Task: estimate the PBEsol result for trigonal PtSeTe (P3m1, #156) (remark: doubtful: it relaxed to a cell whose proportions differ from the given one's by over 8%).
Answer: near-Fermi-level density of states (DOS, window half-width ≈ 0.4 eV) 0.328 states/eV per atom